Computed values

| Compound | System | Theory | Atomic-sphere magnetic moment of the F at t = 6.78 fs [μB] | Atomic-sphere magnetic moment of the F at t = 14.87 fs [μB] | Atomic-sphere magnetic moment of the F at t = 23.87 fs [μB] | Atomic-sphere magnetic moment of the F at t = 35.87 fs [μB] | Atomic-sphere magnetic moment of the F at t = 49.37 fs [μB] | Atomic-sphere magnetic moment of the F at t = 65.87 fs [μB] |
|---|---|---|---|---|---|---|---|---|
| Si(100)-(2×1), with one H on each dimer atom, then modified (H replaced by F: 0.8 per nm²) | recoil ejection of F from the surface, kick along the outward normal to the F atom, which has 1 F-Si bond to the surface and is outermost, 1.18 nm² cell at 0 K, one trajectory after a recoil of 6.766 eV | r2SCAN molecular dynamics | 0.00 | 0.00 | 0.00 | 0.43 | 0.51 | 0.54 |